Computed values

## ordered LuTe₀.₅S₀.₅ [R3m]
optB88-vdW results
energy of formation: -1.65 eV/atom